diamond cubic Si (Fd-3m), Re on Si's site by r2SCAN with HSE06 band edges → zero-phonon line (ZPL) for electron capture at q = 0 0.66 eV
In-Ga-Zn oxide (amorphous, 1:1:2 metal atomic ratio), O atom (of a hydroxyl; neighbours Zn at 1.96 Å (which has 4 O), In at 2.13 Å (5 O); H at 0.979 Å; 0.98 Å from the defect) at interstitial H (charge +1; as a hydroxyl; nearest metals Zn at 2.3 Å, In at 2.5 Å, Zn at 2.6 Å, In at 2.7 Å and Zn at 3.2 Å), broadened by 1 eV, energy scale aligned to the experimental peak of ZnO by r2SCAN with half a core hole (remark: such values missed their lab check; a learned potential made the glass) → X-ray absorption onset E_onset at the O K edge (0.25 Mb criterion) 533.02 eV, absorption-weighted mean photon energy ⟨E⟩ at the O K edge from 528 to 548 eV 540.06 eV, O K-edge absorption peak energy (single peak) 539.4 eV